First-principles data

Task: estimate the BLYP result for Lu2O (P-3m1) (remark: without LO-TO splitting).
Answer: highest-frequency Γ mode without LO–TO splitting 277 cm^-1

Q: What does r²SCAN give for tetragonal AgCdY2 (P4/mmm)?
A: The volume is 24.9 A^3/atom.

Task: estimate the GGA-PBEsol result for cubic Al2Pd (Fm-3m) (-1.5% biaxial strain in the (110) plane).
Answer: DOS within ~0.2 eV of E_F 0.382 states/eV per atom, average v_F 10.54 10⁵ m/s, strain energy 3.673 meV/atom and average in-plane stress (tensile positive) -2.596 GPa

Q: What does SCAN give for tetragonal ordered ScW0.5Mo0.5 (P4mm)?
A: The DOS within ~0.2 eV of E_F is 0.695 states/eV per atom and the average v_F is 3.497 10⁵ m/s.